According to DFT-r2SCAN, Sc₄Se₂S₃(3 1 -2) in C2/m has a surface energy per unit area of 0.52 J/m².
According to DFT-r2SCAN, Ta₃Fe₃AlSi₅(0 1 0) in Immm has a surface energy per unit area of 2.29 J/m².
According to DFT-r2SCAN, Ce₂Ru₃Ir₃B₄(11-22) in P6/mmm has a surface energy per unit area of 2.29 J/m².
According to r²SCAN+rVV10, the (001) surface of KPN2 in I-42d has a surface energy per unit area of 1.47 J/m².
According to DFT-r2SCAN, the (10-10) surface of Ba3ZnSb2O9 in P63/mmc has a surface energy per unit area of 0.85 J/m².
According to DFT-r2SCAN, CaCu5-type ThNi₅(10-10) has a surface energy per unit area of 2.10 J/m².
At the RPBE level, ErMn₆Sn₆(0001) in P6/mmm shows a surface energy per unit area of 0.77 J/m².
According to DFT-r2SCAN, the (11-20) surface of Rh2SnBi in P-6m2 has a surface energy per unit area of 1.20 J/m².
According to DFT-r2SCAN, Zr₁₀In₃Sb₃(0 0 1) in Fmm2 has a surface energy per unit area of 1.60 J/m².
At the DFT-r2SCAN level, the (211) surface of KNa3Li12Si4O16 in I4/m (remark: may be polar) shows a surface energy per unit area of 0.96 J/m².
According to r²SCAN+rVV10, Na₂NbI₆(01-15) in R-3 has a surface energy per unit area of 0.18 J/m².
According to r²SCAN+rVV10, the (121) surface of ZnAl2S4 in I-4 has a surface energy per unit area of 0.91 J/m².